First-principles data

With revPBE, we obtain for a 2D slab of WS2 (tungsten disulfide) (-2% in-plane biaxial strain) a computed maximum gap around the Fermi energy of 1.955 eV and a computed gap between the highest occupied and lowest unoccupied levels of 1.955 eV.
With PET-OMAD-S (machine-learned potential), we obtain for As substituting for Ge in SnGe (P63mc) (1 in 18) a substitutional energy of -0.11 eV.
With GGA-PBE, we obtain for Ti substituting for Zr (site 3 of 3) in HfZrN2 (P3m1) (16.7% Ti) an average DOS within approximately ±0.4 eV of the Fermi level of 0.341 states/eV per atom.
Calculations on Ba2HfO4 (I4/mmm) with MS2 (remark: doubtful: it includes the strain energy of another functional's geometry) yield an E_f of -3.31 eV per atom.
With HSE06@PBE, we obtain for a (001) slab of AlGaInN3 (P21) (4.9-Å-thick slab) a computed band gap of 2.43 eV.
With GGA-PBE, we obtain for a (11-20) slab of VNb3N4 (P-6m2) (7.3-Å-thick slab) an average DOS within approximately ±0.2 eV of the Fermi level of 0.573 states/eV per atom.
With PBE+D3, we obtain for GaAlIn6P8 (P1) (remark: doubtful: it includes the strain energy of another functional's geometry) an E_f of -0.31 eV per atom.
Calculations on Co on the Al site in ZnAl2O4 (zinc aluminate) (I41/amd) (substitution level 1/8) with HSE yield a computed maximum gap around the Fermi energy of 4.565 eV and a computed gap between the highest occupied and lowest unoccupied levels of 4.565 eV.
With GGA-PBE, we obtain for Te on the S site in Hf2Si2SeS (P4mm) (substitution level 1/4) a cell parameter a of 3.505 Å, a cell length c of 10.16 Å, an average bond length at the dopant site (4 nearest neighbors) of 2.943 Å and a ΔV/V (per-atom volumes) of 18.26 %.
Calculations on a (010) slab of Ga3InAs3Sb (Cm) (4.2-Å-thick slab) with WC yield a computed band gap of 1.42 eV.
With r²SCAN, we obtain for Al on the Sn site (next to 3 Ge and 1 Sn) in ordered Sn0.5Ge0.3Si0.2 (R3m) (20% Al-doped) (remark: doubtful) an average DOS within approximately ±0.4 eV of the Fermi level of 0.211 states/eV per atom.
Calculations on a 2D slab of CrBr3 (chromium tribromide) with GGA-PBEsol yield a total magnetic moment per atom of 0.75 μ_B/atom.